B4P2AsSb [P-4m2, no. 115] (uniaxial strain ∥ [001]: -4.5%) was studied in TM, where its V/N equals 13.1 A^3/atom. B4AlPSb4 [R3m, no. 160] was studied in PET-MAD-S 1.6 (machine-learned potential), where its V/N equals 18.5 A^3/atom.